cubic LaHg2Al (Fm-3m) | PET-MAD-S 1.6 (machine-learned potential) | lowest optical phonon at the zone centre (negative if imaginary) 80.33 cm⁻¹
monoclinic Mg8Pt4Pd2LiZn (P2/m) | PET-MAD-S 1.6 (machine-learned potential) | lowest optical phonon at the zone centre (negative if imaginary) 45.56 cm⁻¹
ZrTl2Ga (I4/mmm) | HSE06 | lowest optical phonon at the zone centre (negative if imaginary) 47.83 cm⁻¹
ScGa2AlN4 (I-4) | SevenNet-l3i5 (machine-learned potential) | lowest optical phonon at the zone centre (negative if imaginary) 189.8 cm⁻¹
cubic Mg2Pd (Fm-3m) | LDA | lowest optical phonon at the zone centre (negative if imaginary) 194.9 cm⁻¹
tetragonal Mo2RhNi (P4/mmm) | PBEsol | lowest optical phonon at the zone centre (negative if imaginary) 138.6 cm⁻¹
rhombohedral Ga3Al5Sb7As (R3m) | MACE-MPA-0 (machine-learned potential) | lowest optical phonon at the zone centre (negative if imaginary) 23.91 cm⁻¹
CuHfN2 (I41/amd) | PET-MAD-S 1.6 (machine-learned potential) | lowest optical phonon at the zone centre (negative if imaginary) 77.25 cm⁻¹